Simulation summary

Q: What does CCSD(T)//ωB97X-D3(BJ) give for the gas-phase dissociative electron attachment e⁻ + TaCl4(OMe) → TaCl3(OMe)⁻ + Cl (remark: not checked against measurements)?
A: The Eth (thermochemical, 0 K) is 2.21 eV.

Task: estimate the HSE06 on r2SCAN geometries result for a Zn atom (bonded to 4 O and 1 H; to 5 O without the defect; 1.85 Å from the defect) at interstitial H (charge -1; as H on metal; nearest metals In at 1.8 Å, Zn at 1.9 Å, Ga at 2.3 Å, In at 2.6 Å and In at 3.5 Å) in amorphous In-Ga-Zn-O (In:Ga:Zn = 2:3:1) (remark: such values missed their lab check; a learned potential made the glass; usually not the lowest form at this charge; includes a lasting rearrangement of the glass).
Answer: C_Q(⁶⁷Zn) -19.3 MHz

Q: What does r2SCAN+rVV10 on rev-vdW-DF2 geometries give for an ordered monolayer of the phosphonic acid C12H11O3P (R-PO(OH)2 → RPO3H* + ½ H2, R = biphenyl-4-yl) on unmodified platinum (111) (coverage 4.28 molecules nm⁻², 2 per surface cell) (remark: this kind of calculation missed its lab check; such changes were mostly too negative)?
A: The overlayer-induced change in work function ΔW is -2.09 eV.

Q: What does DD-r2SCAN give for Au on Ti's site in rutile TiO2 (P42/mnm) (net spin 1 μB at charge 0 and 0 μB at charge -1, in a metastable form at charge 0 and -1) (remark: one charge is never the lowest (negative U); depends on the cell's size; a lower state was found; such values missed their lab check)?
A: The vertical emission energy for radiative electron capture at charge state 0 is 0.91 eV and the vertical optical ionization energy, electron to the conduction band, initial charge state -1 is 2.57 eV.

Q: What does CCSD(T)//ωB97X-D3(BJ) give for the gas-phase dissociative electron attachment e⁻ + BMe(NMe2)2 → BMe(NMe2)⁻ + NMe2 (remark: not checked against measurements)?
A: The Eth (thermochemical, 0 K) is 4.69 eV.

Q: What does HSE06 give for a Ga vacancy near the interface of Al2O3 on Ga-terminated GaAs(001) (3.2 Å into the GaAs from interface 1, the upper cation-terminated (001) face of GaAs against Al2O3, at a site bonded to 4 As) (remark: one site in one model; a metastable level; not converged with the cell's size; this method missed its lab check)?
A: The ε(-2/-3) − E_VBM, GaAs is 0.74 eV, the trap level (-2/-3) below EC of GaAs is 0.51 eV, the thermodynamic charge-state transition energy (-2/-3) measured from the valence band top of amorphous Al2O3 is 3.49 eV and the Ec − E(-2/-3), amorphous Al2O3 is 1.95 eV.

Q: What does transition-state theory on rev-vdW-DF2//r2SCAN+rVV10 give for the etch step (*Si)SiCl3 → *SiCl + SiCl2(g) (SiCl2 leaving; once the site has reacted with 2 HCl) on Si0.5Ge0.5(100)(2×1) with two Cl per dimer (one on each atom) (at the Si (initially Cl 2.04/2.04/2.04 Å, Si 2.38 Å) where the 2.04 Å and 2.38 Å bonds break, 1.22 nm² cell area) (remark: r2SCAN+rVV10 missed its lab check on barriers; includes the strain of a crowded layer; one random arrangement of the alloy)?
A: The log₁₀ k at 25 °C (barrier crossing, k in s⁻¹) is -10.1, the log₁₀ k at 250 °C (barrier crossing, k in s⁻¹) is -0.1 and the log₁₀ k at 600 °C (barrier crossing, k in s⁻¹) is 5.3.

Task: estimate the r2SCAN result for a complex of an aluminum-for-zinc substitution and a sodium-for-zinc substitution in wurtzite OZn (P6_3mc, hexagonal) (charge 0, C1 symmetry, local vibrational mode: the 4th highest of 7, mostly of atoms other than the defect's Al) (remark: its lab check passed, but had no case like this).
Answer: harmonic frequency 662 cm⁻¹